BLYP gives O substituting for S in Ti2InS (R3m) (1 in 7) a density of states within about 0.4 eV of the Fermi level of 0.724 states/eV per atom.
r2SCAN predicts that TaV2Ge2 (No. 127) has a density of states within about 0.4 eV of the Fermi level of 0.708 states/eV per atom.